Within r2SCAN, Ga₉Mo₂Ti (Fmmm) (in the unit cell of TiMo₂Al₉) is found to have a lowest optical phonon frequency at Γ (imaginary shown as negative) of 49.42 cm⁻¹.
Within HSE06, W2N (P63/mmc) (+0.8% biaxial strain in the (0001) plane) is found to have a lowest optical phonon frequency at Γ (imaginary shown as negative) of 41.97 cm⁻¹.
Within PBEsol, In₅PtZr (P4/mmm) is found to have a lowest optical phonon frequency at Γ (imaginary shown as negative) of 65.94 cm⁻¹, a phonon-limited basal-plane resistivity at 300 K of 42.99 uOhm cm, a phonon-induced electrical resistivity in the c direction at 300 K of 81.97 uOhm cm, an electron-phonon coupling strength λ of 1.078 and an electron MFP at 300 K of 3.100 nm.
Au₂BrI (P4̄2₁m) (under uniaxial strain of +1% in the [110] direction) was studied in HSE06+D3(BJ) (remark: doubtful: it relaxed to a cell whose proportions differ from the given one's by over 8%), where its lowest optical phonon frequency at Γ (imaginary shown as negative) equals 23.70 cm⁻¹.
Zr3NiIn2 (P-3m1) was studied in PET-OMat-S (machine-learned potential), where its lowest optical phonon frequency at Γ (imaginary shown as negative) equals -114.1 cm⁻¹.
Within GFN1-xTB (tight binding), rock salt lead selenide (ε_biax = -2.4% in the (110) plane) is found to have a lowest optical phonon frequency at Γ (imaginary shown as negative) of -72.87 cm⁻¹.
monoclinic SiAs (C2/m) (at 1.5 GPa) was studied in PET-OMat-S+D3(BJ) (machine-learned potential), where its lowest optical phonon frequency at Γ (imaginary shown as negative) equals 60.38 cm⁻¹.
4H-zinc sulfide (P6₃mc) (under uniaxial strain of -1.2% in the [112̄0] direction) was studied in r2SCAN, where its lowest optical phonon frequency at Γ (imaginary shown as negative) equals 56.41 cm⁻¹, its orientation-averaged phonon thermal conductivity at 300 K equals 31.21 W/m-K, its κ_lat ⊥ c at 300 K equals 31.82 W/m-K, its lattice thermal conductivity κL along c at 300 K equals 29.98 W/m-K and its direction-averaged lattice contribution to the thermal conductivity at 300 K with every element isotopically pure equals 34.20 W/m-K. Measurements on unstrained ZnS (wurtzite, P63mc) find a thermal conductivity of 27 W/(m K) (in the basal plane). Measurements on unstrained ZnS (zincblende, F-43m) find a thermal conductivity of 0.26 W/(cm K) (300 K).
MgV2Rh3 (P4/mmm) was studied in HISS, where its lowest optical phonon frequency at Γ (imaginary shown as negative) equals 62.10 cm⁻¹.
Ag₂CaGeS₄ (I222) (under uniaxial strain of -0.75% in the [100] direction) was studied in PBEsol, where its lowest optical phonon frequency at Γ (imaginary shown as negative) equals 44.17 cm⁻¹.
ScYCTe (P3̄m1) was studied in PET-MAD-S 1.6 (machine-learned potential), where its lowest optical phonon frequency at Γ (imaginary shown as negative) equals 80.61 cm⁻¹.
TiW₂Si₂C₅ (R3m) was studied in PBEsol, where its lowest optical phonon frequency at Γ (imaginary shown as negative) equals 45.83 cm⁻¹.
Ca₄SeTe₃ (R3m) was studied in HSE06, where its lowest optical phonon frequency at Γ (imaginary shown as negative) equals 17.72 cm⁻¹.
Within HISS, GaCu₂Mg (P4/mmm) is found to have a lowest optical phonon frequency at Γ (imaginary shown as negative) of 83.84 cm⁻¹.
Within HSE06, RhCuW₂ (Pmm2) is found to have a lowest optical phonon frequency at Γ (imaginary shown as negative) of 63.65 cm⁻¹.
TiNbSe4 (P2/m) (-1% biaxial strain in the (001) plane) was studied in r²SCAN+D3(BJ), where its lowest optical phonon frequency at Γ (imaginary shown as negative) equals 110.3 cm⁻¹.
Within r2SCAN, AlGa₄In₂P₇ (Imm2) (under uniaxial strain of -1% in the [100] direction) is found to have a lowest optical phonon frequency at Γ (imaginary shown as negative) of 53.01 cm⁻¹, an orientationally averaged electronic relative permittivity εr,∞ of 9.155 and a directionally averaged long-wavelength refractive index of 3.026.
Sn₂LaBaGe₂ (P3̄m1) was studied in PET-OMat-S (machine-learned potential), where its lowest optical phonon frequency at Γ (imaginary shown as negative) equals 65.19 cm⁻¹.
Within HSE06, tantalum monoxide (R3̄m) is found to have a lowest optical phonon frequency at Γ (imaginary shown as negative) of 200.9 cm⁻¹.
Within LDA, PbSn₄Se₅ (I4/m) (2 GPa) is found to have a lowest optical phonon frequency at Γ (imaginary shown as negative) of 36.57 cm⁻¹.
Pd2PtSn (P4/mmm) (-1.5% biaxial strain in the (001) plane) was studied in PBEsol, where its lowest optical phonon frequency at Γ (imaginary shown as negative) equals 96.63 cm⁻¹.
Within EAM (force field), Cu₃AgNi (Imm2) (ε_biax = +1.5% in the (001) plane) is found to have a lowest optical phonon frequency at Γ (imaginary shown as negative) of 84.63 cm⁻¹.
Within SevenNet-l3i5 (machine-learned potential), Lu2TeS (R-3m) is found to have a lowest optical phonon frequency at Γ (imaginary shown as negative) of 83.61 cm⁻¹.
InYSe₂ (R3̄m) was studied in PBEsol, where its lowest optical phonon frequency at Γ (imaginary shown as negative) equals 52.40 cm⁻¹.
ZnAu₃Ag₂ (P4/mmm) was studied in PBEsol, where its lowest optical phonon frequency at Γ (imaginary shown as negative) equals 45.95 cm⁻¹.
Li₃Cs₃P₂ (R3̄m) (in the unit cell of Cs₃Li₃As₂) was studied in LDA, where its lowest optical phonon frequency at Γ (imaginary shown as negative) equals 33.32 cm⁻¹.
Within PBEsol, InHf₄PC₂ (P6̄m2) is found to have a lowest optical phonon frequency at Γ (imaginary shown as negative) of 66.71 cm⁻¹.
Within HSE06, SnCuY (P4/nmm) is found to have a lowest optical phonon frequency at Γ (imaginary shown as negative) of 75.56 cm⁻¹.
monoclinic Y2O3 (C2/m) was studied in r2SCAN, where its lowest optical phonon frequency at Γ (imaginary shown as negative) equals 92.11 cm⁻¹.
Within MACE-MPA-0 (machine-learned potential), CuPdBa₂ (R3m) is found to have a lowest optical phonon frequency at Γ (imaginary shown as negative) of 47.39 cm⁻¹.
Within r2SCAN, MoNb₄ (I4/m) (ε_biax = +1% in the (001) plane, all other strains zero) is found to have a lowest optical phonon frequency at Γ (imaginary shown as negative) of 157.9 cm⁻¹.
Within rVV10, Ge₂TeSe₆ (C2/m) is found to have a lowest optical phonon frequency at Γ (imaginary shown as negative) of 42.75 cm⁻¹.